Calculated properties

According to transition-state theory on optB88-vdW//r2SCAN+rVV10 (no better than guessing on published processes), the initial uptake of tricarbonyl(2,3-dimethylbutadiene)ruthenium with no inhibitor on bare TiC(100) versus methylated amorphous SiO2 (a model of SiOCH), with 2.8 Si-CH3 and 1.4 OH per nm² (precursor at 10 Pa) (remark: r2SCAN+rVV10 missed its lab check on sticking probabilities; first steps on ideal surfaces, not a film's selectivity; one patch of a glass that a learned potential made; the slab may have a lower form; this approach missed its lab check on selectivity; uptake on SiOCH may be too low; uptake on TiC(100) may be too high) has a lg of the uptake rate on TiC(100) relative to that on SiOCH, at 150 °C of 10.5.